Computed values

PbS2 (Pnnm, orthorhombic) | PET-OMat-S (machine-learned potential) | maximum zone-centre phonon frequency ω_max of the modelled cell 469.9 1/cm
KCN (Pmmn) | r2SCAN | maximum zone-centre phonon frequency ω_max of the modelled cell 2144 1/cm
SnGe3O8 (Immm) | r2SCAN | maximum zone-centre phonon frequency ω_max of the modelled cell 855.2 1/cm | enthalpy of mixing ΔH_mix from the P42/mnm end members GeO2 and SnO2 42.49 meV per atom
Rb2InBr5 (P4/mmm, tetragonal) | optB88-vdW | maximum zone-centre phonon frequency ω_max of the modelled cell 189.0 1/cm
MgInIBrCl (Pmmm) | r2SCAN | maximum zone-centre phonon frequency ω_max of the modelled cell 328.4 1/cm
cubic BaTiO3 | PET-OMAD-S+D3(BJ) (machine-learned potential) | maximum zone-centre phonon frequency ω_max of the modelled cell 758.4 1/cm
ordered Cd0.6Hg0.2Zn0.2S0.2Te0.8 (Cm, monoclinic) | PBEsol | maximum zone-centre phonon frequency ω_max of the modelled cell 288.4 1/cm | enthalpy of mixing ΔH_mix from the Cm end members Cd4ZnSTe4 and Hg4ZnSTe4 12.28 meV per atom
KAlSe2 (C2, monoclinic) | r2SCAN | maximum zone-centre phonon frequency ω_max of the modelled cell 449.7 1/cm
Rb3ScAl2Sb3H3 (R3, rhombohedral) | HSE06 | maximum zone-centre phonon frequency ω_max of the modelled cell 1610 1/cm | enthalpy of mixing ΔH_mix from the P3m1 end members RbScSbH and RbAlSbH 17.59 meV per atom
CoPt2 (C2/m) | MACE-MPA-0 (machine-learned potential) | maximum zone-centre phonon frequency ω_max of the modelled cell 203.1 1/cm
BaAs3 (P21/c) | PBEsol | maximum zone-centre phonon frequency ω_max of the modelled cell 253.5 1/cm
K2NaVO8 (I-42m, tetragonal) | r²SCAN+D3(BJ) | maximum zone-centre phonon frequency ω_max of the modelled cell 956.4 1/cm
MgGeN2 (R-3m, rhombohedral) | PBEsol | maximum zone-centre phonon frequency ω_max of the modelled cell 670.9 1/cm
AgZnAlTe3 (P1, triclinic) | PET-OMAD-S+D3(BJ) (machine-learned potential) | maximum zone-centre phonon frequency ω_max of the modelled cell 342.7 1/cm
MnIn4 (Im-3m, cubic) | PET-OMat-S (machine-learned potential) | maximum zone-centre phonon frequency ω_max of the modelled cell 234.2 1/cm
AlB2-type MnB2, +1.5% [1-100] uniaxial strain, lateral dimensions fixed | MACE-MPA-0 (machine-learned potential) | maximum zone-centre phonon frequency ω_max of the modelled cell 849.5 1/cm | E_strain 2.738 meV per atom | axial stress under uniaxial loading (tensile positive) 8.045 GPa
tetragonal LaVO4 (I41/amd, tetragonal) | r2SCAN | maximum zone-centre phonon frequency ω_max of the modelled cell 890.5 1/cm
ordered Sc0.25In0.25Ga0.5N (Cm, monoclinic) | PET-OMat-S (machine-learned potential) | maximum zone-centre phonon frequency ω_max of the modelled cell 618.3 1/cm
CaIn2S4 (Fd-3m, cubic) | PBEsol | maximum zone-centre phonon frequency ω_max of the modelled cell 341.0 1/cm
Pt5Cu (Amm2, orthorhombic) | PET-OMat-S (machine-learned potential) | maximum zone-centre phonon frequency ω_max of the modelled cell 181.9 1/cm
In2Ga2PNAs2 (Pm, monoclinic) | r2SCAN | maximum zone-centre phonon frequency ω_max of the modelled cell 533.5 1/cm | enthalpy of mixing ΔH_mix from the Pmn21 end members InGaNAs and InGaPAs 27.93 meV per atom
RbCuCl2 (C2/m, monoclinic) | r2SCAN | maximum zone-centre phonon frequency ω_max of the modelled cell 414.0 1/cm
Sc3Ni6ZnIn2 (Immm, orthorhombic) | r2SCAN | maximum zone-centre phonon frequency ω_max of the modelled cell 265.1 1/cm | enthalpy of mixing ΔH_mix from the Fm-3m end members ScNi2In and ScNi2Zn 7.294 meV per atom
A-La2O3 | PBEsol | maximum zone-centre phonon frequency ω_max of the modelled cell 527.2 1/cm